{"compound": "F-transfer step from adsorbed MoO2F2 to the Mo(111) surface, MoO2F2* → MoO2F* + F*", "method": "RPBE//rev-vdW-DF2", "remark": "no saddle, as the path falls straight to the products", "energy of the proposed path's top above the adsorbed reactant [eV]": 0.26, "energy of the proposed path's top relative to the gas-phase reactant [eV]": -3.59}